{"compound": "Ti3AsS3", "space_group": "P63/m, no. 176", "method": "r2SCAN", "shear modulus [GPa]": 44, "Young's modulus (Y) [GPa]": 109}
{"compound": "Ba2Ge2BN", "space_group": "Ama2, no. 40", "method": "r²SCAN+rVV10", "V/N [Å³/atom]": 24.7}
{"compound": "Co4Ge3As", "space_group": "Pm, no. 6", "method": "r2SCAN", "highest magnetic moment on any atom [Bohr magnetons]": 0.90, "volume magnetization μ0M [T]": 0.00, "unsigned degree of spin polarisation at EF [%]": 0.00}
{"compound": "Ti8Hf4K3N16", "space_group": "R3m, no. 160", "method": "r2SCAN", "E_form [eV/atom]": -1.58}
{"compound": "Zn6Cu12PbGe5S24", "space_group": "C2, no. 5", "method": "r²SCANh", "theoretical smallest direct gap [eV]": 1.32, "theoretical fundamental gap including spin–orbit effects [eV]": 1.27, "calculated density [g/cm³]": 4.47, "decomposition energy (negative if stable) [meV atom⁻¹]": 73}
{"compound": "CuLaAs2", "space_group": "P4/nmm, no. 129", "method": "r²SCAN+rVV10", "V/N [Å³/atom]": 20.6}
{"compound": "Ir2Rh5Ta4Hf2Sb7(001)", "space_group": "C2, no. 5", "method": "r2SCAN", "remark": "may be polar", "surface energy γ [J m⁻²]": 1.65}
{"compound": "Be6BCl3F12", "space_group": "R-3m", "system": "(0001) surface", "method": "r2SCAN", "surface energy γ [J m⁻²]": 0.41}